Calculated properties

When the reaction PH3(g) → PH2* + H* (dissociative adsorption) at two neighbouring rebonded atoms at a step's foot (bare Si and bare Si) on Si(001)-(2×1):H surface with SB steps of the rebonded type, bare only at the reaction site (in-plane supercell area 4.73 nm²) is calculated with r2SCAN+rVV10, the new P-Si bond length in the product is 2.27 Å and the new H-Si bond length in the product is 1.49 Å. When the reaction Si-H* + PH3 → Si-PH2* + H2 on Si0.5Ge0.5(100)-(2×1), with one H on each dimer atom (1.22 nm² cell) is calculated with r2SCAN+rVV10 (remark: one random arrangement of the alloy), the newly formed P-Si bond length in the product is 2.27 Å. When the reaction PH3(g) → PH2* + H* (dissociative adsorption; PH2 goes to the Si atom and H to the Ga atom) at the two atoms of one dimer (bare Si and bare Ga) on clean Si(001)-2×1 (2.36 nm² cell) is calculated with r2SCAN+rVV10, the new P-Si bond length in the product is 2.27 Å and the new H-Ga bond length in the product is 1.55 Å. When the reaction PH3(g) → PH2* + H* (dissociative adsorption) at the two atoms of one dimer (bare Si and bare Si) on clean Si(001)-2×1, with one C atom just under the site (2.36 nm² cell) is calculated with r2SCAN+rVV10, the new P-Si bond length in the product is 2.27 Å and the new H-Si bond length in the product is 1.49 Å.